Computed values

r²SCAN run on CrB-type HfPt, (010)-oriented surface, terminated by Hf over Pt finished: surface energy = 1.85 J/m²
r2SCAN+rVV10 run on Ag2HgSiTe4 (I-42m), (001) surface, ending in half a plane of Ag over 2 Te finished: surface energy = 0.34 J/m²
r²SCAN run on strontium chromium rhenium oxide (Fm-3m), (110)-oriented surface, terminated by a half-occupied layer of O over Sr2CrReO2 finished: surface energy = 1.48 J/m²
r²SCAN run on SrPt2Al2 (I4/mmm), (103)-oriented surface, terminated by Al over Pt finished: surface energy = 1.06 J/m²
r²SCAN run on LaAu2(SO4)4 (C2/m), (10-1)-oriented surface, terminated by 2 O over 2 O, 2 O and 2 S finished: surface energy = 0.29 J/m²
r²SCAN run on Cr5Ge3 (I4/mcm), (110) surface, ending in half a plane of Ge over Cr2Ge finished: surface energy = 1.20 J/m²
r²SCAN run on Sc7AsS5 (Cmcm), (001)-oriented surface, terminated by a half-occupied layer of ScAs over Sc finished: surface energy = 1.11 J/m²
r2SCAN+U run on MnB4O7 (Cmcm), (100) surface, ending in O over B finished: surface energy = 0.91 J/m²
r²SCAN run on perovskite-type PrRh3B, (111)-oriented surface, terminated by a half-occupied layer of B over PrRh3 finished: surface energy = 1.99 J/m²
r²SCAN run on soda ash (C2/m), (101)-oriented surface, terminated by NaCO2 over O finished: surface energy = 0.44 J/m²
r²SCAN run on L10 NiCu, (100)-oriented surface, terminated by a half-occupied layer of Ni over Cu finished: surface energy = 2.08 J/m²
r²SCAN run on La2Mg4IrPd (Amm2), (010)-oriented surface, terminated by La2Mg4IrPd over La2Mg4IrPd finished: surface energy = 1.00 J/m²